Calculated properties

Crystal & System & Method & Remark & Result \\
\hline
the aqueous cleavage of the Si-N bond of SiCl(OH)2-NHSiH3 (a cluster model of nitride with leftover Cl) by H2F3⁻ & 3 further explicit waters, etchant at 1 mol/L, associative path & r2SCAN-D4/SMD//B3LYP-D4 & this method missed its lab check & Gibbs energy of the reactant complex relative to the separated reactants (25 °C) -1.9 kJ/mol; Gibbs energy of the first transition state relative to the separated reactants (Si-F forms and H transfer, 25 °C) 27.4 kJ/mol; Gibbs energy of the first intermediate relative to the separated reactants (adduct, 25 °C) -7.9 kJ/mol; Gibbs energy of the second transition state relative to the separated reactants (H transfer, 25 °C) 1.9 kJ/mol; Gibbs energy of the second intermediate relative to the separated reactants (adduct, 25 °C) -22.4 kJ/mol; Gibbs energy of the third transition state relative to the separated reactants (Si-N breaks, 25 °C) -13.8 kJ/mol \\
In-Ga-O in the amorphous phase (In:Ga at. ratio 2:1) & O atom (bonded to 1 In and 2 Ga; 2.89 Å from the defect) at interstitial H (charge -1; as H on metal; nearest metals Ga at 1.6 Å, In at 2.5 Å, In at 2.8 Å, In at 3.0 Å and Ga at 3.2 Å) & LAK on r2SCAN geometries & such values missed their lab check; a learned potential made the glass; usually not the lowest form at this charge & quadrupole coupling C_Q of ¹⁷O 5.01 MHz \\
fluorinated monoclinic ZrO2(-111), with 18.0 F per nm² & ligand transfer F* + Al(C2H5)3 → C2H5* + AlF(C2H5)2, which hands C2H5 to a top Zr atom (originally bonded to 5 F and 3 O), 1.33 nm² cell & HSE06-D3(BJ)//r2SCAN+rVV10 & r2SCAN+rVV10 missed its lab check on barriers; a higher saddle may lie on the way; a lower path may exist; a more strongly bound state lies off this path; the starting site has a lower form; the surface is metastable, as it has a lower form & overall barrier (largest rise from any state to a later one, desorption included) 1.60 eV \\
dissociation of adsorbed CH$_3$C(CH$_2$)N into adsorbed CH$_3$C(CH)N and H on Ni/Si-terminated NiSi(010) (b < a < c setting) & - & RPBE//rev-vdW-DF2 & - & activation barrier from the adsorbed reactant 1.23 eV \\
the gas-phase protolysis W(CH3)6 + N2H4 → W(NH2NH)(CH3)5 + CH4 & - & transition-state theory with Eckart tunneling on ωB97M-V//ωB97X-D3(BJ) & this method missed its lab check on rates & log10 of the rate constant in cm³ molecule⁻¹ s⁻¹ (100 °C, high-pressure limit) -24.1; log10 of the rate constant in cm³ molecule⁻¹ s⁻¹ (200 °C, high-pressure limit) -22.5; log10 of the rate constant in cm³ molecule⁻¹ s⁻¹ (300 °C, high-pressure limit) -21.4; log10 of the rate constant in cm³ molecule⁻¹ s⁻¹ (400 °C, high-pressure limit) -20.6 \\
In-Ga-O in the amorphous phase (In:Ga at. ratio 3:1) & O atom (bonded to 3 In; 2.84 Å from the defect) at interstitial H (charge -1; as H on metal; nearest metals In at 1.8 Å, In at 1.9 Å, In at 2.9 Å, In at 3.2 Å and In at 3.3 Å) & r2SCAN meta-GGA & such values missed their lab check; a learned potential made the glass; usually not the lowest form at this charge & quadrupole coupling C_Q of ¹⁷O 6.62 MHz; field-gradient asymmetry η 0.35 \\
In-Ga-O in the amorphous phase (In:Ga at. ratio 1:5) & In atom (neighbours O at 2.05, 2.07, 2.10, 2.16 and 2.18 Å; nearest metal Ga at 2.99 Å; 4.82 Å from the defect) at an O vacancy (charge +1; the missing O was bonded to 3 Ga; nearest metals Ga at 1.9 Å, Ga at 2.0 Å, Ga at 2.4 Å, Ga at 2.9 Å and In at 3.7 Å) & LAK on r2SCAN geometries & not checked against measurements; a learned potential made the glass; the isotropic part lacks core polarization; this form is never the stable one in HSE06 & isotropic ¹¹⁵In hyperfine coupling 43.9 MHz; principal ¹¹⁵In hyperfine value (smallest in size) 41.1 MHz; principal ¹¹⁵In hyperfine value (middle in size) 41.6 MHz; principal ¹¹⁵In hyperfine value (largest in size) 49.0 MHz \\
Ge DB backed by three Ge atoms near the Ge(001)/GeO$_2$ interface & 0.9 Å into the Ge from interface 1, total charge 0, reaction: Ge-H + NH3 → Ge-NH2 + H2 & HSE06 hybrid DFT & one path at one site in one model; a route with other bond changes is lower; an end point may not be fully relaxed; not checked against measurements & energy of the transition state relative to the neutral passivated site alone and NH3 in the gas 2.58 eV \\